Compound	Case	Functional	Remark	Impurity segregation energy at the most favourable site with respect to a substitutional lattice site in bulk CuAl<sub>2</sub> (negative = exothermic) [eV]
Si substituting for Al at the Σ5 (310)[001] symmetric tilt grain boundary in θ-CuAl2	one solute atom per 0.91 nm²	RPBE	not checked against measurements	-0.19